Computed values

## IGZO (space group P2/m), native oxygen interstitial complexed with hafnium on the indium site (O_i–Hf_In), ordered-cation cell, In site, coordination number 6 (O), d_avg = 2.19 Å, M = 0 μB (q = +1), M = 1 μB (q = 0), metastable at q = +1
HISS results
remark: one charge is never the lowest (negative U); this method missed its lab check
(+/0) level relative to the valence band maximum: 3.11 eV
(+/0) level's depth below the conduction band minimum: 0.94 eV

## HfZrO4 (space group Pc), Ta on Hf's site next to a vacancy of O, an ordered alloy, in its lowest form at each charge
r2SCAN results
remark: its two charges lie on unlike sites or axes; not checked against measurements
(3+/+) level relative to the valence band maximum: 2.76 eV
pressure coefficient of the energy separation from the VBM up to the (+3/+1) level: -16 meV/GPa
d[EC − ε(+3/+1)]/dP: 29 meV/GPa

## α-tellurium dioxide, vanadium on the tellurium site
HSE06 results
remark: less sure for a partly filled d or f shell; the host's gap may be too narrow; this method missed its lab check
(+/0) level relative to the valence band maximum: 1.87 eV
(+/0) level's depth below the conduction band minimum: 2.32 eV
(0/-) level relative to the valence band maximum: 2.31 eV
(0/-) level's depth below the conduction band minimum: 1.89 eV
(-/3-) level relative to the valence band maximum: 3.11 eV
(-/3-) level's depth below the conduction band minimum: 1.09 eV

## rhombohedral barium titanium oxide (space group R3m), platinum on the titanium site (Pt_Ti)
HSE06 results
remark: spin-orbit coupling matters here, and is left out; less sure for a partly filled d or f shell; a charge may not be stable; the host's gap is unsure
(-/2-) level relative to the valence band maximum: 3.11 eV
(-/2-) level's depth below the conduction band minimum: 1.05 eV

## monoclinic HfO2 (space group P21/c), Sc on Hf's site next to Si on Hf's site, in its lowest form at each charge
DD-r2SCAN results
remark: not checked against measurements
(-/2-) level relative to the valence band maximum: 5.31 eV
pressure coefficient of the energy separation from the VBM up to the (-1/-2) level: 31 meV/GPa
d[EC − ε(-1/-2)]/dP: -23 meV/GPa

## ordered Ga0.75Al0.25P (space group P-43m), palladium in an interstitial position (Pd_i), atomically ordered alloy
r2SCAN with HSE06 band edges results
remark: not converged with the cell's size; a lower state may be missing; less sure for a partly filled d or f shell; a charge may not be stable
(+/0) level relative to the valence band maximum: 0.04 eV
(+/0) level's depth below the conduction band minimum: 2.24 eV

## α-stannous oxide (space group P4/nmm), vacant oxygen site (Va_O), net magnetization 1 μB (q = +1), 0 μB (q = 0)
r2SCAN results
remark: one charge is never the lowest (negative U); this method missed its lab check
(+/0) level relative to the valence band maximum: 0.01 eV
(+/0) level's depth below the conduction band minimum: 0.36 eV

## Aurivillius-phase SrBi2Ta2O9 (space group Cmc21), interstitial Pd
HSE06 results
remark: a lower state may be missing; less sure for a partly filled d or f shell; a charge may not be stable; the host's gap is unsure; this method missed its lab check
(4+/3+) level relative to the valence band maximum: 1.06 eV
(4+/3+) level's depth below the conduction band minimum: 2.70 eV
(3+/2+) level relative to the valence band maximum: 1.06 eV
(3+/2+) level's depth below the conduction band minimum: 2.70 eV

## bromellite (beryllia), tantalum in an interstitial position (Ta_i)
r2SCAN with HSE06 band edges results
remark: a lower state may be missing; spin-orbit coupling matters here, and is left out; less sure for a partly filled d or f shell; an unsure finite-size correction; the host's gap may be too narrow; the guest may have taken a host atom's site
(5+/4+) level relative to the valence band maximum: 2.34 eV
(5+/4+) level's depth below the conduction band minimum: 7.23 eV
(4+/3+) level relative to the valence band maximum: 2.90 eV
(4+/3+) level's depth below the conduction band minimum: 6.66 eV

## 3C-silicon carbide (space group F-43m), manganese in an interstitial position (Mn_i)
HSE06 results
remark: a lower state may be missing; less sure for a partly filled d or f shell; this method missed its lab check
(+/0) level relative to the valence band maximum: 2.07 eV
(+/0) level's depth below the conduction band minimum: 0.16 eV

## zinc-blende gallium(III) phosphide, chromium on the gallium site (Cr_Ga), ground-state structure at each charge state q
HSE06 results
remark: not checked against measurements
(0/-) level relative to the valence band maximum: 0.94 eV
pressure coefficient of the energy separation from the VBM up to the (0/-1) level: 14 meV/GPa
d[EC − ε(0/-1)]/dP: -34 meV/GPa
measured: GaP (F-43m): defect level above the valence band 1.13 eV (for Cr, acceptor, neutral to singly ionized (0/-), substitutional Ga site)

## OH on S's site in free-standing monolayer WSSe (Janus 2H)
HSE06 results
remark: such values missed their lab check
(+/0) level relative to the valence band maximum: 1.58 eV
(+/0) level's depth below the conduction band minimum: 0.66 eV
CTL (+1/0) w.r.t. vacuum: -4.24 eV
(0/-) level relative to the valence band maximum: 2.32 eV
(0/-) level's depth below the conduction band minimum: -0.08 eV
CTL (0/-1) w.r.t. vacuum: -3.50 eV